First-principles data

InNiTm (P-62m, #189) by DFT (r2SCAN) => imaginary part of the interband dielectric function at 3 eV 15, imaginary part of the interband dielectric function at 5 eV 6.5
Ca3Cu2Si4 (C2/m, #12) by DFT (r2SCAN) => imaginary part of the interband dielectric function at 0.5 eV 13, imaginary part of the interband dielectric function at 0.75 eV 23, imaginary part of the interband dielectric function at 1 eV 15, imaginary part of the interband dielectric function at 1.25 eV 11, imaginary part of the interband dielectric function at 1.5 eV 9.7, imaginary part of the interband dielectric function at 2 eV 12